First-principles data

RhEuH₂ (P4/mmm, no. 123) was studied in DFT (r2SCAN), where its formation energy from the elements equals -0.60 eV per atom.